Computed values

Task: estimate the PBEsol result for SrGaTaO5 in C2/c (-1.5% uniaxial strain along [010]).
Answer: hole conductivity effective mass (directional harmonic mean) 2.570 m_0, E(ε) − E(0) 1.975 meV per atom and uniaxial stress (+ tensile, − compressive) -2.917 GPa

Q: What does PBEsol give for BaPbGe2O6 in Fm-3m?
A: The frequency of the lowest Γ-point optical mode (negative values denote imaginary frequencies) is 51.37 1/cm.

Q: What does rVV10 give for C<sub>25</sub>H<sub>23</sub>NO in C2, No. 5 (remark: doubtful)?
A: The hole conductivity effective mass (directional harmonic mean) is 3.938 m_0.

Task: estimate the r2SCAN result for Zr<sub>6</sub>SiSb<sub>2</sub> in P-62m, No. 189.
Answer: a 7.563 angstrom, lattice parameter c 3.949 angstrom, mass density 6.951 g/cm³ and mean NN distance 2.844 angstrom

Q: What does r2SCAN give for Mn<sub>5</sub>Co in Amm2, No. 38?
A: The DOS near E<sub>F</sub> (about ±0.2 eV) is 1.207 states/eV per atom.

Task: estimate the SevenNet-l3i5 (machine-learned potential) result for HfN (hafnium mononitride) in P-62m, No. 189 (ε<sub>biax</sub> = -1.5% in the (0001) plane).
Answer: E(ε) − E(0) 9.155 meV per atom and average in-plane stress (tensile positive) -7.741 GPa

Task: estimate the HSE06 result for MnWN<sub>2</sub> in P6<sub>3</sub>/mmc, No. 194 (remark: doubtful).
Answer: degree of spin polarisation around E<sub>F</sub> 8.87 %

Q: What does rVV10 give for Co<sub>2</sub>Ga<sub>2</sub>Se<sub>5</sub> in P-3m1, No. 164?
A: The Hill-averaged shear modulus G<sub>H</sub> is 22.06 GPa, the Young's modulus E in the Hill approximation is 57.11 GPa, the elastic stiffness coefficient c<sub>11</sub> is 104.1 GPa, the elastic stiffness coefficient c<sub>12</sub> is 36.32 GPa, the elastic stiffness coefficient c<sub>13</sub> is 21.59 GPa and the elastic stiffness coefficient c<sub>33</sub> is 64.84 GPa.